With r²SCAN, we obtain for hydrogen interstitial in a-InGaZnO4 (charge state q = +1, hydroxyl with r(O–Zn) = 1.99, 2.04 Å, r(O–In) = 2.15 Å and r(H···O) = 1.57 Å to the next O) (remark: a learned potential made the glass; this method's wavenumbers just missed their lab check) a harmonic wavenumber of the O–H stretching mode of 2855 cm^-1, an O-H bond length of 1.007 Å and a Bader atomic charge of H of 0.62 e.
With r²SCAN, we obtain for interstitial hydrogen in amorphous gallium zinc oxide (Ga:Zn = 5:1) (-1 charge, hydroxyl H on an O linked to Ga at 1.96, 1.97 Å, next O at 2.02 Å from H) (remark: a learned potential made the glass; this method's wavenumbers just missed their lab check) a harmonic wavenumber of the O–H stretching mode of 3550 cm^-1, an O-H bond length of 0.974 Å and a Bader atomic charge of H of 0.60 e.
Calculations on interstitial hydrogen in amorphous indium gallium zinc oxide (In:Ga:Zn = 1:4:1) (+1 charge, hydroxyl H on an O linked to Ga at 2.08 Å and In at 2.18, 2.38 Å, next O at 1.92 Å from H) with r²SCAN (remark: a learned potential made the glass; this method's wavenumbers just missed their lab check) yield a harmonic wavenumber of the O–H stretching mode of 3301 cm^-1, an O-H bond length of 0.989 Å and a Bader atomic charge of H of 0.61 e.
Calculations on interstitial H in amorphous In-Ga-Sn-Zn oxide (In:Ga:Sn:Zn = 2:1:1:2) (+1 charge, hydroxyl H on an O linked to In at 2.17, 2.19 Å, next O at 1.97 Å from H) with r²SCAN (remark: a learned potential made the glass; this method's wavenumbers just missed their lab check) yield a harmonic wavenumber of the O–H stretching mode of 3618 cm^-1, an O-H bond length of 0.971 Å and a Bader atomic charge of H of 0.58 e.
With r²SCAN, we obtain for interstitial hydrogen in amorphous indium gallium zinc oxide (In:Ga:Zn = 1:2:1) (charge state q = +1, hydroxyl with r(O–Ga) = 1.96, 2.11 Å, r(O–In) = 2.39 Å and r(H···O) = 2.23 Å to the next O) (remark: a learned potential made the glass; this method's wavenumbers just missed their lab check) a harmonic wavenumber of the O–H stretching mode of 3551 cm^-1, an O-H bond length of 0.977 Å and a Bader atomic charge of H of 0.60 e.
Calculations on interstitial hydrogen in amorphous indium zinc oxide (In:Zn = 5:1) (charge: -1, geometry: hydroxyl, O–Zn: 1.97 Å, O–In: 2.18 Å, H to next O: 1.77 Å) with r²SCAN (remark: a learned potential made the glass; this method's wavenumbers just missed their lab check) yield a harmonic wavenumber of the O–H stretching mode of 3479 cm^-1, an O-H bond length of 0.974 Å and a Bader atomic charge of H of 0.58 e.
With r²SCAN, we obtain for interstitial hydrogen in amorphous indium gallium oxide (In:Ga = 1:5) (-1 charge, hydroxyl H on an O linked to Ga at 1.94, 2.16 Å, next O at 1.73 Å from H) (remark: a learned potential made the glass; this method's wavenumbers just missed their lab check) a harmonic wavenumber of the O–H stretching mode of 3432 cm^-1, an O-H bond length of 0.978 Å and a Bader atomic charge of H of 0.61 e.
Calculations on interstitial hydrogen in amorphous gallium zinc oxide (Ga:Zn = 1:2) (in charge state -1, bonded as H–O(Zn)3 with O–Zn distances 2.05, 2.08, 2.16 Å, next O 2.24 Å from H) with r²SCAN (remark: a learned potential made the glass; this method's wavenumbers just missed their lab check) yield a harmonic wavenumber of the O–H stretching mode of 3670 cm^-1, an O-H bond length of 0.968 Å and a Bader atomic charge of H of 0.51 e.
With r²SCAN, we obtain for interstitial hydrogen in amorphous gallium zinc oxide (Ga:Zn = 1:5) (in charge state +1, bonded as H–O(Zn)3 with O–Zn distances 1.99, 2.00, 2.07 Å, next O 1.56 Å from H) (remark: a learned potential made the glass; this method's wavenumbers just missed their lab check) a harmonic wavenumber of the O–H stretching mode of 2827 cm^-1, an O-H bond length of 1.008 Å and a Bader atomic charge of H of 0.63 e.
With r²SCAN, we obtain for interstitial hydrogen in amorphous indium gallium zinc oxide (In:Ga:Zn = 1:3:6) (charge: -1, geometry: hydroxyl, O–Zn: 1.98 Å, O–Ga: 2.02 Å, H to next O: 2.43 Å) (remark: a learned potential made the glass; this method's wavenumbers just missed their lab check) a harmonic wavenumber of the O–H stretching mode of 3721 cm^-1, an O-H bond length of 0.964 Å and a Bader atomic charge of H of 0.54 e.
Calculations on interstitial hydrogen in amorphous indium gallium zinc oxide (In:Ga:Zn = 3:2:1) (+1 charge, hydroxyl H on an O linked to In at 2.07, 2.14 Å, next O at 2.0 Å from H) with r²SCAN (remark: a learned potential made the glass; this method's wavenumbers just missed their lab check) yield a harmonic wavenumber of the O–H stretching mode of 3520 cm^-1, an O-H bond length of 0.976 Å and a Bader atomic charge of H of 0.61 e.
Calculations on interstitial H in amorphous In-Ga-Zn oxide (In:Ga:Zn = 10:1:1) (charge +1, as a hydroxyl whose O is bonded to In at 2.07 Å, In at 2.26 Å, with the next O 1.75 Å from H) with r²SCAN (remark: a learned potential made the glass; this method's wavenumbers just missed their lab check) yield a harmonic wavenumber of the O–H stretching mode of 3332 cm^-1, an O-H bond length of 0.984 Å and a Bader atomic charge of H of 0.61 e.
Calculations on interstitial hydrogen in amorphous indium gallium oxide (In:Ga = 3:1) (+1 charge, hydroxyl H on an O linked to In at 2.21, 2.22 Å, next O at 2.04 Å from H) with r²SCAN (remark: a learned potential made the glass; this method's wavenumbers just missed their lab check) yield a harmonic wavenumber of the O–H stretching mode of 3488 cm^-1, an O-H bond length of 0.979 Å and a Bader atomic charge of H of 0.60 e.
With r²SCAN, we obtain for interstitial H in amorphous Ga-Zn oxide (Ga:Zn = 2:1) (charge +1, as a hydroxyl whose O is bonded to Ga at 1.85 Å, Ga at 1.87 Å, with the next O 1.44 Å from H) (remark: a learned potential made the glass; this method's wavenumbers just missed their lab check) a harmonic wavenumber of the O–H stretching mode of 2182 cm^-1, an O-H bond length of 1.053 Å and a Bader atomic charge of H of 0.65 e.
Calculations on interstitial H in amorphous In-Ga-Zn oxide (In:Ga:Zn = 2:1:1) (charge +1, as a hydroxyl whose O is bonded to Ga at 2.12 Å, In at 2.18 Å, In at 2.33 Å, with the next O 2.07 Å from H) with r²SCAN (remark: a learned potential made the glass; this method's wavenumbers just missed their lab check) yield a harmonic wavenumber of the O–H stretching mode of 3525 cm^-1, an O-H bond length of 0.978 Å and a Bader atomic charge of H of 0.61 e.
With r²SCAN, we obtain for interstitial hydrogen in amorphous indium gallium zinc oxide (In:Ga:Zn = 2:3:1) (charge: -1, geometry: hydroxyl, O–Ga: 1.87 Å, O–In: 2.16 Å, H to next O: 2.04 Å) (remark: a learned potential made the glass; this method's wavenumbers just missed their lab check) a harmonic wavenumber of the O–H stretching mode of 3482 cm^-1, an O-H bond length of 0.979 Å and a Bader atomic charge of H of 0.63 e.